Computed values

According to PET-OMat-S (machine-learned potential), FePd2Al4 (space group R-3m, No. 166) has an average volume per atom of 15 Å³ per atom.
According to PET-OMat-S (machine-learned potential), Hf3ZrBi2As2 (space group P3m1) has an average volume per atom of 23 Å³ per atom.